First-principles data

DFT-r2SCAN run on SrAl12 (space group C2/m), Zn substituting for Al (site 3 of 3), 1 in 24 finished: lattice constant a = 10.73 Å, lattice constant b = 9.372 Å, lattice constant c = 5.365 Å, mean distance from the doped site to its 10 nearest neighbours = 2.844 Å, change in volume per atom = -0.425 %
DFT-r2SCAN run on tetragonal PdZn3 (space group I4/mmm, no. 139), Va(Zn)^{0} defect (site 1 of 2), Zn-rich environment, 36 atoms per supercell finished: formation energy = 1.0 eV
HSE06+D3 run on monoclinic Sb2AsSe2 (space group C2/m, no. 12), sheet, layer number N = 1 finished: calculated smallest direct gap = 1.368 eV
optB88-vdW run on monoclinic Pd2Au2AgCu2 (space group C2/m, no. 12) (remark: doubtful: it includes the strain energy of another functional's geometry) finished: formation energy = -0.1 eV/atom